DFT results

1. monoclinic CaBiTiO5 [P21/c]: r2SCAN meta-GGA volume 15.9 Å³/atom
2. Y5SiSe5 [C2/m]: r²SCAN+rVV10 volume 26.0 Å³/atom
3. Ca3PdPt [P21/c]: r2SCAN meta-GGA volume 26.2 Å³/atom
4. Cu5Sb2 [Ibam]: r2SCAN meta-GGA volume 15.3 Å³/atom